{"formula": "CaGe2", "sg": "P63mc", "xc": "DFT-r2SCAN", "nearest-neighbour Ge–Ge distance [Å]": 2.54, "Ca–Ge nearest-neighbor distance [Å]": 2.99}